Simulation summary

PBEsol on HSE06 geometries gives Ge on Al's site next to a vacancy of Al in α-Al2O3 (R-3c) (charge -1, spin 1/2, about C1 symmetry, nucleus: O with 4 Al at 1.87 to 2.02 Å, 2.5 Å from the atom with the most spin) an isotropic ¹⁷O hyperfine coupling a of -10.3 MHz, an axial ¹⁷O hyperfine coupling b (A∥ = a + 2b) of -21.0 MHz, a quadrupole coupling eQVzz/h of ¹⁷O of -1.00 MHz and a net spin on the atom (in its Voronoi cell) of 0.129 electrons.
HSE06 gives the hydrogen interstitial neighboring a gallium-site vacancy in wurtzite gallium(III) nitride (P6$_3$mc, #186) (charge 0, spin 1, about Cs symmetry, nucleus: Ga with 4 N at 1.88 to 1.99 Å, 3.29 Å from the atom with the most spin, mean of 2 alike) (remark: the isotropic part lacks core polarization) an isotropic ⁶⁹Ga hyperfine coupling a of -9.15 MHz and an axial ⁶⁹Ga hyperfine coupling b (A∥ = a + 2b) of -0.23 MHz.
DD-PBE0 on HSE06 geometries predicts that a divacancy (V2) in diamond cubic elemental silicon (Fd-3m, #227) (charge -1, spin 1/2, about Cs symmetry, nucleus: Si with 4 Si at 2.36 Å, 9.69 Å from the atom with the most spin) (remark: the ground state is unsure; may not be the lowest state of this charge; may be spin-contaminated; not the lowest state that a search found; the isotropic part lacks core polarization) has an isotropic ²⁹Si hyperfine coupling a of 18.2 MHz and an axial ²⁹Si hyperfine coupling b (A∥ = a + 2b) of 3.27 MHz.
ωB97M-V//ωB97X-D3(BJ) predicts that gaseous Se(OMe)2 (name: dimethoxoselenium) has a Se 4p share of the orbital emptied by vertical ionization of 83 %, a O 2p share of the orbital emptied by vertical ionization of 11 % and a root-mean-square radius of the orbital emptied by vertical ionization of 1.5 Å.